| Compound | Space group | Case | Method | Remark | Surface energy [J/m²] |
|---|---|---|---|---|---|
| VCrFe2 (110) | F-43m, no. 216 | 8.0 Å thick film | SOGGA | doubtful: it includes the strain energy of another functional's geometry | 3.2 |
| La3CoBi (100) | I4/mcm, no. 140 | 14.9 Å thick film | DFT-HSE06 | doubtful: it includes the strain energy of another functional's geometry | 0.8 |